Simulation summary

Crystal	Symmetry	System	Theory	Remark	Electron affinity [eV]	measured
rhombohedral magnesium yttrium cobalt oxide (MgY2CoO6)	R-3, #148	(11-20) facet, 8.1 Å thick film	DFT-r2SCAN	-	5.43	-
monoclinic ScGe2Sb3Te8	Cm, #8	2D form, 1L	rVV10	doubtful	4.72	-
low cristobalite (silicon(IV) oxide)	-	(101) facet, 8.2 Å thick film	DFT-PBEsol	-	3.25	SiO2 (amorphous): electron affinity 0.9 eV (300 K, approximate)
tetragonal Al2AsBi	I-42d, #122	(110) facet, 4.3 Å thick film	MS0	-	3.47	-
trigonal ScTlGeBr6	P312, #149	(11-20) facet, 7.0 Å thick film	DFT-PBEsol	-	3.79	-
tetragonal Al2GeS	I-42d, #122	(110) facet, 9.9 Å thick film	rSCAN	-	4.55	-
scandium oxide bromide	-	Lu_Sc center in a sheet, on 1 of 8 sublattice sites	DFT-r2SCAN	-	3.78	-
monoclinic Cu2GeO3	Cc, #9	(010) facet, 10.6 Å thick film	vdW-DF2	-	5.66	-
orthorhombic WSSe	Pnma, #62	2D form, 1L	rev-vdW-DF2	-	3.78	-
tetragonal MgAg2GeS4	I-4, #82	(100) facet, 8.5 Å thick film	r2SCAN+rVV10	-	4.52	-
WSTe	-	2D form	HISS	doubtful	4.49	-
tetragonal NdTeCl	P4/nmm, #129	(001) facet, 8.0 Å thick film	DFT-PBEsol	-	5.43	-